Y₃Al₅O₁₂ garnet, Kᵢ | r2SCAN | distance from the K atom to its nearest neighbour, O (charge +1) 2.17 Å